| Crystal | Case | Method | Remark | Core-level S 2p binding-energy shift (relative to S on As's site at charge +1) [eV] |
|---|---|---|---|---|
| zinc-blende gallium(III) arsenide | sulfur–beryllium complex (S_As–Be_Ga), charge 0, atom: S with 1 Be at 2.29 Å and 3 Ga at 2.47 Å, part of the defect | HSE06 ΔSCF on r²SCAN geometries | such values missed their lab check, which had only other elements; one k-point can split like atoms by about 0.3 eV | -0.29 |